formula	method	shortest bond between an Al atom of the adsorbate and an Al atom of the surface [Å]
atomic Al adsorbed on Al-terminated Ni2Al3(10-11)	rev-vdW-DF2	2.63